Calculated properties

* Ca3FeRhO6 [R-3c]: r2SCAN+U maximum local moment m_max 3.94 μ_B, J_s 0.00 T, lowest energy among non-FM spin configurations, referenced to FM -2 meV per magnetic atom
* Al4Co3Rh4Zn [P4/mmm]: r2SCAN (remark: the magnetic order is undecided) maximum local moment m_max 2.21 μ_B, J_s 0.00 T, modulus of the electron spin polarization P(E_F) 0.00 %, lowest energy among non-FM spin configurations, referenced to FM -1 meV per magnetic atom
* Te4TiZn2 [P2]: r2SCAN+rVV10 (remark: the magnetic order is undecided) maximum local moment m_max 0.64 μ_B, J_s 0.00 T, modulus of the electron spin polarization P(E_F) 13 %, lowest energy among non-FM spin configurations, referenced to FM 2 meV per magnetic atom
* MnMoO4 [Cmcm]: r2SCAN maximum local moment m_max 4.07 μ_B, J_s 0.00 T, lowest energy among non-FM spin configurations, referenced to FM -20.7 meV per magnetic atom
* manganite (manganese oxyhydroxide): r2SCAN+U maximum local moment m_max 3.33 μ_B, J_s 0.00 T, lowest energy among non-FM spin configurations, referenced to FM -37 meV per magnetic atom
* bilayer Ruddlesden-Popper Mo2O7Sr3: r2SCAN+rVV10 maximum local moment m_max 0.84 μ_B, lowest energy among non-FM spin configurations, referenced to FM -129 meV per magnetic atom
* Te4VZr [P-1]: r2SCAN+rVV10 (remark: the magnetic order is undecided) maximum local moment m_max 1.80 μ_B, J_s 0.10 T, modulus of the electron spin polarization P(E_F) 33 %, lowest energy among non-FM spin configurations, referenced to FM -1 meV per magnetic atom
* La2FeTe4 [P21]: r2SCAN+rVV10 maximum local moment m_max 3.27 μ_B, J_s 0.00 T, lowest energy among non-FM spin configurations, referenced to FM -19 meV per magnetic atom
* Ni6CoMn8O23F [P1]: HSE06 maximum local moment m_max 2.56 μ_B, lowest energy among non-FM spin configurations, referenced to FM -53 meV per magnetic atom
* Lu8Zr2V2Mo3Fe15 [R-3m]: r2SCAN maximum local moment m_max 2.52 μ_B, J_s 0.00 T, modulus of the electron spin polarization P(E_F) 0.00 %
* CsNiO2 [Fd-3m]: r2SCAN+U maximum local moment m_max 1.77 μ_B, J_s 0.00 T, lowest energy among non-FM spin configurations, referenced to FM -491 meV per magnetic atom
* Fe2Co2B [Cmcm]: r2SCAN maximum local moment m_max 2.98 μ_B, J_s 2.03 T, modulus of the electron spin polarization P(E_F) 54 %, lowest energy among non-FM spin configurations, referenced to FM 7 meV per magnetic atom; vs experiment: Fe2Co2B (amorphous): saturation magnetisation 1.499 T
* CoMnNd2O6 [C2/m]: r2SCAN+U (remark: 4f moments left out) maximum local moment m_max 2.76 μ_B, J_s 0.61 T, lowest energy among non-FM spin configurations, referenced to FM 14 meV per magnetic atom
* Co2FeNi [Fm-3m]: r2SCAN maximum local moment m_max 2.94 μ_B, J_s 1.87 T, modulus of the electron spin polarization P(E_F) 59 %, lowest energy among non-FM spin configurations, referenced to FM 197 meV per magnetic atom
* Ga6Mn2P [P-421m]: r2SCAN (remark: the magnetic order is undecided) maximum local moment m_max 3.29 μ_B, J_s 0.00 T, modulus of the electron spin polarization P(E_F) 0.00 %
* MgNiFeSnSe4 [Pc]: r2SCAN+rVV10 (remark: the magnetic order is undecided) maximum local moment m_max 3.27 μ_B, J_s 0.00 T, modulus of the electron spin polarization P(E_F) 0.00 %
* TaVC2 [R-3m]: r2SCAN maximum local moment m_max 0.57 μ_B, J_s 0.00 T, modulus of the electron spin polarization P(E_F) 0.00 %, lowest energy among non-FM spin configurations, referenced to FM -11 meV per magnetic atom
* AgCoGe2Sn [P21]: r2SCAN maximum local moment m_max 0.92 μ_B, J_s 0.03 T, modulus of the electron spin polarization P(E_F) 4 %
* Fe2AgGe [P-1]: r2SCAN (remark: the magnetic order is undecided) maximum local moment m_max 2.69 μ_B, J_s 1.01 T, modulus of the electron spin polarization P(E_F) 11 %, lowest energy among non-FM spin configurations, referenced to FM 0.0 meV per magnetic atom
* H6K2MnV [Fm-3m]: r2SCAN maximum local moment m_max 3.82 μ_B, J_s 0.77 T, lowest energy among non-FM spin configurations, referenced to FM 24 meV per magnetic atom
* MnO4Sc2 [Fd-3m]: r2SCAN+U maximum local moment m_max 4.12 μ_B, J_s 0.00 T, lowest energy among non-FM spin configurations, referenced to FM -6 meV per magnetic atom
* Mg3MnN4Sc [P2/c]: HSE06 maximum local moment m_max 3.09 μ_B, J_s 0.00 T, lowest energy among non-FM spin configurations, referenced to FM -200 meV per magnetic atom
* Cu2O6SeTi [C2/c]: r2SCAN+rVV10 maximum local moment m_max 0.67 μ_B, J_s 0.00 T, lowest energy among non-FM spin configurations, referenced to FM -2 meV per magnetic atom
* H6NaO6Ru [R-3]: r2SCAN+rVV10 maximum local moment m_max 1.62 μ_B, J_s 0.00 T, lowest energy among non-FM spin configurations, referenced to FM -13 meV per magnetic atom